Computed values

## cyclo[CH₂CH₂CH₂CH₂CH₂CH]* → cyclo[CH₂CH₂CH₂CH₂CHCH]* + H* on Mo(321)
harmonic transition-state theory on rev-vdW-DF2 results
remark: this method missed its lab check on barriers
log10 of the forward rate constant in s⁻¹ (200 °C): 12.4
log10 of the forward rate constant in s⁻¹ (300 °C): 12.5
log10 of the forward rate constant in s⁻¹ (400 °C): 12.6
log10 of the backward rate constant in s⁻¹ (300 °C, per site at unit coverages): 6.5